First-principles data

LDA gives Cd(Ag) in AgCN4H4 [P-1] (1 in 4) (remark: doubtful: the moment doesn't fit the electron count, so bands are partly filled on this k-mesh) a calculated largest gap near EF of 1.611 eV and a calculated energy of the lowest unoccupied state relative to the highest occupied state of 0.000 eV.